DFT results

crystal  space group  method  result
Y3AlO  Pm-3m  r2SCAN+D3(BJ)-ATM  DOS near EF (about ±0.4 eV) 0.551 states/eV per atom
Mg2CrAl3S8  R-3m  PBEsol+DMFT  largest lasting magnetic moment of any d shell in the paramagnetic regime 3.164 Bohr magnetons; largest instantaneous d-electron local moment 3.358 Bohr magnetons